| formula | symmetry | system | functional | result |
|---|---|---|---|---|
| NbW3 (110) surface | Fm-3m, #225 | - | r2SCAN+rVV10 | surface energy σ 3.63 J/m2 |
| YAgF4 | P4/mmm | (101) surface | r²SCAN | IP 6.63 eV |